{"compound": "monoclinic La2Pd6Sb", "space_group": "#12", "method": "r2SCAN", "formation energy per atom [eV atom⁻¹]": -0.8}
{"compound": "SrLaMgTaO6", "space_group": "P21", "method": "r2SCAN", "formation energy per atom [eV atom⁻¹]": -3.4}
{"compound": "CsAu3Se2", "space_group": "P-3m1", "method": "rev-vdW-DF2", "formation energy per atom [eV atom⁻¹]": -0.4}
{"compound": "Mg4Co3Al2Sn3O16", "space_group": "Cm", "method": "r2SCAN+U", "formation energy per atom [eV atom⁻¹]": -2.3}
{"compound": "cubic AlTa4Te8", "space_group": "#216", "method": "r2SCAN", "formation energy per atom [eV atom⁻¹]": -0.4}
{"compound": "monoclinic Sn3S4", "space_group": "#12", "method": "r2SCAN+rVV10", "formation energy per atom [eV atom⁻¹]": -0.4}
{"compound": "orthorhombic BaLaGaO4", "space_group": "#19", "method": "HSE06", "formation energy per atom [eV atom⁻¹]": -2.8}
{"compound": "cubic Nb3Al3C", "space_group": "#227", "method": "r2SCAN", "formation energy per atom [eV atom⁻¹]": -0.5}